Relaxed structures from a DFT study of Mg on Si's site next to interstitial Cu in SiO2 (P3221)

They can include metastable forms, forms that only their symmetry keeps from distorting, and reference structures, such as a clean host or a free molecule. Many lattices were held, and may come from another functional. Learned potentials proposed many of the starting structures, and made any amorphous part.

A supercell with the defect (1 Cu, 1 Mg, 96 O and 47 Si atoms, charge +2, net moment 3 μB), relaxed in HSE06:
145
Lattice="-12.2981 4.2602 0 -2.4596 -12.7805 0 7.3788 4.2602 10.8321" pbc="T T T"
Si -6.094 -10.518 0.035
Si -3.65 -6.187 0.022
Si -10.992 -2.037 0.018
Cu 0.315 0.162 0.517
O -6.984 -5.971 0.63
O -2.15 -6.035 0.585
O -4.607 -1.829 0.617
O -12.053 2.485 0.584
O -4.658 -10.216 0.701
O -9.556 -1.773 0.68
O -7.087 2.402 0.672
O -11.554 -5.674 0.796
O -2.183 -2.629 1.129
O -9.582 1.705 1.111
O -2.209 -10.893 1.182
O -9.368 -6.83 1.181
O -4.574 -6.706 1.229
O -12.013 -2.56 1.155
O -7.077 -2.493 1.151
O -4.615 1.754 1.201
Si -6.047 -6.485 1.845
Si -1.172 -6.533 1.776
Si -8.519 -2.258 1.817
Si -3.633 -2.31 1.802
Si -10.998 1.965 1.785
Si -6.068 1.98 1.845
Si -3.665 -10.68 1.873
Si -10.716 -6.531 1.97
O -11.485 -7.865 2.386
O -6.595 -7.876 2.435
O -1.705 -7.932 2.389
O -1.601 0.62 2.421
O -9.013 -3.646 2.479
O -4.152 -3.647 2.514
O 0.711 -3.586 2.487
O -6.55 0.607 2.524
O 1.314 -0.983 2.736
O -1.097 -5.418 2.937
O -3.487 -1.139 2.893
O -6.026 3.156 2.95
O -6.024 -5.387 3.025
O -8.457 -1.141 2.976
O -3.603 -9.611 3.058
O -10.737 -5.482 3.166
Si -10.023 4.326 3.527
Si -7.53 -8.499 3.594
Si -2.61 -8.472 3.625
Si -0.201 -4.283 3.641
Si -7.534 -0.005 3.64
Si -2.571 -0.014 3.576
Si -9.858 -4.224 3.717
Si -5.096 -4.246 3.681
O 1.376 1.233 4.149
O -8.463 -7.344 4.236
O -3.505 -7.285 4.217
O -8.495 1.148 4.231
O -3.489 1.156 4.18
O -1.151 -3.177 4.313
O -10.866 -3.131 4.308
O -6.024 -3.092 4.313
O -1.667 -0.653 4.746
O -9.186 3.621 4.686
O -4.135 3.643 4.742
O -1.667 -9.087 4.778
O 0.781 -4.9 4.755
O -6.644 -0.607 4.84
O -4.178 -4.85 4.861
O -8.903 -4.814 4.867
Si -8.489 -6.266 5.443
Si 1.309 -6.253 5.447
Si -3.597 -6.235 5.436
Si -1.192 -2.025 5.447
Si -3.621 2.249 5.361
Si -8.581 2.292 5.359
Si 1.289 2.284 5.385
Si -6.095 -1.977 5.475
O -7.12 2.663 5.941
O -7.032 -6.12 6.096
O -2.14 -5.984 6.066
O 0.28 -1.797 6.06
O -9.542 -1.731 6.109
O -4.642 -1.708 6.118
O -2.21 2.476 6.089
O 2.733 2.49 6.062
O -4.698 1.709 6.443
O 0.261 1.708 6.482
O -4.56 -6.841 6.581
O 0.306 -6.756 6.599
O -2.197 -2.467 6.631
O 2.77 -2.47 6.567
O -7.09 6.03 6.558
O -7.077 -2.469 6.663
Si -6.13 2.062 7.057
Si -6.017 -6.645 7.225
Si -1.157 -6.516 7.228
Si 1.303 -2.267 7.215
Si -1.164 1.946 7.195
Si 3.753 1.994 7.207
Si -8.549 -2.252 7.262
Si -3.656 -2.249 7.27
O -6.841 0.695 7.593
O -1.683 -7.904 7.847
O -1.688 0.557 7.835
O -4.084 4.746 7.845
O 3.254 -7.888 7.927
O 0.83 -3.669 7.853
O -4.235 -3.614 7.898
O 3.241 0.613 7.856
O -5.999 3.036 8.331
O -5.954 -5.561 8.42
O -1.088 -5.398 8.39
O 1.378 -1.156 8.383
O -1.029 3.037 8.372
O 3.841 3.104 8.384
O 3.796 -5.394 8.453
O -3.586 -1.177 8.493
Si 4.563 -4.049 8.823
Si 2.292 -8.536 9.041
Si -5.057 -4.383 9.043
Si -0.124 -4.271 9.009
Si -2.583 -0.022 9.042
Si 2.289 0.011 9.013
Si -5.05 4.158 8.985
Si -0.124 4.206 9.002
O -1.021 -3.092 9.645
O 3.66 -3.031 9.645
O 1.331 1.141 9.633
O -6.014 5.311 9.59
O 1.399 -7.415 9.748
O -3.518 1.123 9.676
O -1.102 5.299 9.668
O -6.045 -3.401 9.873
O -6.49 -0.057 9.913
O -4.037 -4.966 10.15
O 0.781 -4.899 10.183
O -1.643 -0.626 10.209
O 3.226 -0.548 10.213
O -4.176 3.594 10.212
O 0.832 3.638 10.171
O 5.718 3.57 10.193
Mg -5.873 -1.697 10.721
Si -1.041 -1.988 10.809
Si 6.129 2.108 10.763
Si 1.304 2.243 10.813
Si -1.127 6.423 10.811

A supercell with the defect (1 Cu, 1 Mg, 96 O and 47 Si atoms, charge +2, net moment 1 μB), relaxed in HSE06:
145
Lattice="-12.2981 4.2602 0 -2.4596 -12.7805 0 7.3788 4.2602 10.8321" pbc="T T T"
Si -8.434 -6.348 0.014
Si -11.067 -2.141 0.026
Si -8.522 2.288 0.001
Si -1.132 -1.957 0.054
O -4.426 -10.47 0.511
O -2.167 -6.065 0.528
O -9.588 -1.917 0.593
O -4.649 -1.759 0.642
O -7.044 2.517 0.61
O -7.023 -6.046 0.696
O -11.894 -5.892 0.749
O -11.973 2.564 0.68
O -9.468 -6.863 1.149
O -7.096 -2.559 1.097
O -4.573 -6.755 1.193
O -12.084 -2.591 1.185
O -2.18 -2.334 1.215
O -9.516 1.769 1.165
O -4.53 1.875 1.176
O -2.246 -11.329 1.363
Si -1.252 -6.513 1.785
Si -8.527 -2.288 1.766
Si -3.669 -2.244 1.828
Si -10.97 2.002 1.817
Si -6.033 2.049 1.781
Si -10.866 -6.6 1.873
Si -6.021 -6.54 1.864
Si -3.707 -10.857 1.967
O -11.518 -7.941 2.417
O -4.129 -3.665 2.435
O -11.532 0.615 2.411
O -6.522 0.656 2.42
O -6.507 -7.942 2.49
O -1.809 -7.853 2.47
O -9.012 -3.644 2.487
O -1.936 0.632 2.561
O -8.439 -1.095 2.844
O -1.172 -5.337 2.878
O -6.007 3.171 2.939
O -3.652 -9.632 2.979
O -10.833 -5.45 2.979
O -5.976 -5.427 3.024
O 1.388 -1.172 3.008
O -3.706 -1.188 3.058
Si -7.499 0.018 3.538
Si -7.512 -8.508 3.622
Si -2.689 -8.503 3.65
Si -9.959 -4.25 3.634
Si -5.038 -4.268 3.63
Si -0.2 -4.246 3.558
Si -9.981 4.244 3.62
Si -2.805 -0.049 3.741
O -8.418 -7.307 4.201
O -10.994 -3.153 4.18
O -1.1 -3.091 4.231
O -8.457 1.139 4.193
O -5.984 -3.133 4.275
O 1.386 1.13 4.253
O -3.619 -7.404 4.359
O -3.73 1.076 4.413
O -1.716 -9.172 4.744
O 0.7 -4.917 4.714
O -6.588 -0.623 4.712
O -4.097 -4.86 4.799
O -9.067 -4.843 4.834
O -1.773 -0.631 4.831
O -4.208 3.626 4.835
O -9 3.654 4.754
Si 1.238 -6.292 5.339
Si -8.527 -6.25 5.417
Si -6.076 -1.983 5.393
Si -1.154 -1.999 5.411
Si -8.523 2.243 5.366
Si 1.285 2.249 5.415
Si -3.635 -6.243 5.486
Si -3.682 2.264 5.505
O -9.571 -1.805 5.916
O 0.299 -1.727 6.04
O -7.063 2.422 6.023
O -7.102 -5.998 6.115
O -2.164 -6.022 6.101
O -4.63 -1.753 6.099
O -2.185 2.493 6.052
O 2.733 2.504 6.072
O 0.299 -6.807 6.54
O 2.764 -2.492 6.532
O -7.096 5.957 6.516
O -2.127 -2.51 6.608
O -7.098 -2.414 6.573
O 0.268 1.746 6.567
O -4.641 -6.678 6.671
O -4.608 1.821 6.755
Si -8.597 -2.216 7.115
Si -1.138 -6.552 7.226
Si -3.601 -2.334 7.188
Si 1.315 -2.24 7.189
Si -1.171 2.04 7.218
Si 3.765 1.957 7.185
Si -6.11 -6.47 7.294
Si -6.118 2.054 7.262
O 0.808 -3.642 7.799
O 3.245 0.586 7.841
O -1.665 -7.928 7.868
O 3.261 -7.823 7.884
O -4.103 -3.698 7.859
O -1.732 0.673 7.901
O -6.589 0.666 7.986
O -4.161 4.932 7.952
O 3.662 -5.298 8.241
O -0.991 -5.458 8.404
O -6.082 -5.324 8.448
O -3.556 -1.216 8.434
O 1.368 -1.142 8.374
O -1.109 3.146 8.383
O 3.913 3.063 8.358
O -6.148 3.228 8.359
Si 2.336 -8.553 8.99
Si -0.041 -4.306 8.991
Si -5.074 -4.224 9.048
Si 4.527 -4.144 8.953
Si -2.527 -0.07 9.045
Si 2.282 0.027 9.008
Si -0.166 4.284 9.033
Si -5.114 4.25 9.056
O 3.626 -2.976 9.56
O -5.846 -2.878 9.577
O 1.351 1.209 9.583
O -1.091 5.453 9.647
O 1.362 -7.475 9.686
O -0.976 -3.206 9.701
Mg -5.07 -0.956 9.79
O -3.691 0.799 9.828
O -5.99 5.36 9.82
O 0.988 -4.908 10.097
O -4.174 3.425 10.081
O 5.832 3.691 10.13
O -4.167 -4.836 10.231
O -1.593 -0.723 10.16
O -6.957 -0.635 10.159
O 3.17 -0.528 10.243
O 0.738 3.669 10.219
Cu 4.85 -6.699 10.412
Si 1.37 -6.304 10.783
Si 3.702 -1.933 10.809
Si 1.285 2.269 10.8
